Calculated properties

a substrate-free HfO₂ film 6 cation layers thick, cut parallel to the (001) plane of the non-polar Pbcn crystal (hkl in the 4.9 × 5.7 × 5.2 Å cell setting, 1 H₂O/28 Å² adsorbed on each face) was studied in LDA on r2SCAN+rVV10 geometries (remark: not checked against measurements; sensitive to the arrangement of H), where its magnitude of the difference between its faces' vacuum levels equals 0.01 eV. a free-standing (010) film of 6 cation layers cut from polar orthorhombic (Pca21) Hf0.5Zr0.5O2 (polar axis c, Hf and Zr in alternate planes, with 1 HF taken up on each face per 27 Å² cell) was studied in r2SCAN+rVV10 (remark: not checked against measurements; sensitive to the arrangement of H), where its magnitude of the difference between its faces' vacuum levels equals 0.00 eV and its change in ionisation energy from the bare film (from the bulk band edge, mean of both faces) equals 0.58 eV.